DFT results

HSE06-D3//r2SCAN+rVV10 run on Cr(CO)6 on clean α-Al2O3(0001), coverage 0.73 per nm², intact (remark: not checked against measurements) finished: adsorption energy (negative if bound) = -1.34 eV
r2SCAN+rVV10//rev-vdW-DF2 run on SiH2Cl2 on the Si-terminated PtSi(011) surface (axes b < a < c) (remark: the same calculation in rev-vdW-DF2 missed its lab check) finished: adsorption energy (negative if bound) = -0.40 eV, formation energy (against HCl(g), SiH4(g) and H2(g)) = -2.07 eV
HSE06-D3//r2SCAN+rVV10 run on hexafluoroacetylacetone (enol) adsorbed on bare α-quartz SiO2(0001), closed by siloxane bridges, coverage 0.70 per nm², intact (remark: not checked against measurements) finished: adsorption energy (negative if bound) = -0.51 eV
rev-vdW-DF2 run on adsorbed SiBr3I on the Si termination of C49-TiSi2(021) (indexed with a < c < b) (remark: this method missed its lab check) finished: adsorption energy (negative if bound) = -0.62 eV, formation energy (against HBr(g), SiH4(g), HI(g) and H2(g)) = -3.53 eV
RPBE//rev-vdW-DF2 run on (CH3)3CNH2 adspecies on the Si termination of tetragonal MoSi2(112) (remark: the same calculation in rev-vdW-DF2 missed its lab check) finished: adsorption energy (negative if bound) = -0.55 eV, formation energy (against CH4(g), NH3(g) and H2(g)) = 2.78 eV
optB88-vdW//rev-vdW-DF2 run on HiPr-amd adsorbed on Si-terminated NiSi2(111), HiPr-amd: N,N'-diisopropylacetamidine (remark: the same calculation in rev-vdW-DF2 missed its lab check) finished: adsorption energy (negative if bound) = -1.54 eV, formation energy (against CH4(g), NH3(g) and H2(g)) = 5.09 eV
rev-vdW-DF2 run on W(CO)6 adsorbed on bare Ir(111), coverage 0.98 per nm², intact (remark: the same calculation in r2SCAN+rVV10 missed its lab check; at best metastable, as a reacted form is lower in r2SCAN+rVV10) finished: adsorption energy (negative if bound) = -1.52 eV
r2SCAN+rVV10 run on Sn(NMe2)4 adsorbed on a free sheet of graphene, coverage 0.77 per nm², intact (remark: not checked against measurements) finished: adsorption energy (negative if bound) = -0.70 eV
HSE06-D3//r2SCAN+rVV10 run on Pt(MeCp)Me3 adsorbed on 4H-SiC(0001), with one OH on each top Si atom, coverage 1.02 per nm², intact (remark: not checked against measurements; an idealized termination) finished: adsorption energy (negative if bound) = -0.68 eV
r2SCAN+rVV10//rev-vdW-DF2 run on AlI(ads) on Mo(110) (remark: the same calculation in rev-vdW-DF2 missed its lab check) finished: adsorption energy (negative if bound) = -3.66 eV, formation energy (against Al(s), HI(g) and H2(g)) = -2.81 eV
RPBE run on MeSH adsorbed on bare Co(0001), coverage 1.19 per nm², intact (remark: the same calculation in r2SCAN+rVV10 missed its lab check; at best metastable, as a reacted form is lower in r2SCAN+rVV10) finished: adsorption energy (negative if bound) = -0.41 eV
rev-vdW-DF2//r2SCAN+rVV10 run on adsorbed atomic S on clean monoclinic ZrO2(-111), coverage 0.75 per nm² (remark: not checked against measurements) finished: adsorption energy (negative if bound) = -2.73 eV
r2SCAN+rVV10 run on GaCl3/hydroxylated bixbyite In2O3(111), bridging OH density 3.4 nm⁻², coverage 0.56 per nm², intact (remark: not checked against measurements; counts from the monomer, though the vapour can be largely dimers) finished: adsorption energy (negative if bound) = -2.78 eV
rev-vdW-DF2//r2SCAN+rVV10 run on Pt(MeCp)Me3 adsorbed on hydroxylated anatase TiO2(001), with 4.7 terminal OH per nm², coverage 0.78 per nm², intact (remark: not checked against measurements; the real surface's reconstruction is left out) finished: adsorption energy (negative if bound) = -0.65 eV
RPA@PBEsol//r2SCAN+rVV10 run on RuCp2 adsorbed on bare monoclinic HfO2(001), coverage 0.95 per nm², intact (remark: not checked against measurements; the surface is metastable, as it has a lower form; a bond of the surface opens) finished: adsorption energy (negative if bound) = -1.15 eV
rev-vdW-DF2 run on SiMe3(NHSiMe3) adsorbed on TiN(111), with a full layer of NH in the places of the next N, coverage 0.68 per nm², intact (remark: not checked against measurements; an idealized termination) finished: adsorption energy (negative if bound) = -0.61 eV